Calculated properties

Task: estimate the PBEsol result for monoclinic CsHS3 in P2_1.
Answer: lowest zone-center optical phonon frequency (negative if imaginary) 20.37 1/cm, orientationally averaged electronic relative permittivity ε_r,∞ 3.893 and directionally averaged long-wavelength refractive index 1.973